First-principles data

RPBE//rev-vdW-DF2 run on elementary step cyclo-C5* → CCCCC* on the Ru(0001) surface, ring-C5: a ring of bare carbon atoms finished: ETS − EIS, with the adsorbed reactant as initial state = 0.36 eV
optB88-vdW//rev-vdW-DF2 run on elementary step SiH₃OH* + * → SiH₂OH* + H* on Mo(321) (remark: the same calculation in rev-vdW-DF2 missed its lab check; it probably has a faster way to split) finished: ETS − EIS, with the adsorbed reactant as initial state = 0.18 eV, transition-state energy referenced to the vapor-phase reactant = -2.07 eV